Simulation summary

[DFT (r2SCAN)] Ba₂Pt₂Al (No. 166): lattice constant a = 4.379 Å, lattice constant c = 30.12 Å, density = 6.889 g/cm³, mean distance to the nearest neighbour = 2.861 Å, shortest distance between two atoms = 2.610 Å